Computed values

- SrMg2Si2 (I4/mmm), in the BaMg2Si2 lattice: DFT (r2SCAN) mean NN distance 2.795 angstrom, mean bond length between the Sr site and its 16 nearest neighbours 3.557 angstrom
- Ga3BiSe4Te2 (Cm), in the BiSb3Se4Te2 lattice: r²SCAN+rVV10 mean NN distance 2.557 angstrom, mean bond length between the Ga site and its 6 nearest neighbours 2.900 angstrom
- beta-GaN, +3% [111] uniaxial strain, lateral dimensions fixed: DFT (r2SCAN) mean NN distance 1.964 angstrom, min. Ga–1NN distance 1.964 angstrom, maximum distance from Ga to its first-shell neighbors 1.991 angstrom
- Sc3AlSi2 (Immm), applied [100]–[010] shear of +3.38%: DFT (r2SCAN) mean NN distance 2.734 angstrom, min. Sc–1NN distance 2.759 angstrom, maximum distance from Sc to its first-shell neighbors 3.217 angstrom